Computed values

Compound & Space group & Method & V$_{zz}$(O) [×10²¹ V/m²] & EFG asymmetry (O) & O NQCC (absolute value) [MHz] & Highest NQR transition frequency for O [MHz] & V$_{zz}$(Br) [×10²¹ V/m²] & EFG asymmetry (Br) \\
\hline
monoclinic C$_{23}$H$_{15}$BrO & P2$_1$ & r²SCAN+rVV10 & 17.4 & 0.66 & 10.8 & 3.02 & 72.9 & 0.12 \\